- PbPtNb (P6̄2m): PET-OMAD-S (machine-learned potential) softest optical mode frequency at q = 0 (negative if unstable) -44.03 cm⁻¹
- Li2CaMgCl6 (R3): SevenNet-l3i5 (machine-learned potential) softest optical mode frequency at q = 0 (negative if unstable) 81.80 cm⁻¹
- PbH₃BrClF (Pnma), 2 GPa: r²SCAN+D3(BJ) softest optical mode frequency at q = 0 (negative if unstable) 20.31 cm⁻¹
- Ru₂Ba₄SO₇ (C2/m): PET-MAD-S 1.6 (machine-learned potential) softest optical mode frequency at q = 0 (negative if unstable) -71.86 cm⁻¹